Formula; Symmetry; System; Method; D(E) averaged from about 0.4 eV below to about 0.4 eV above E_F [states/eV per atom]
Sn2Sc6SiTe3; No. 12; at 1.5 GPa; HSE; 0.168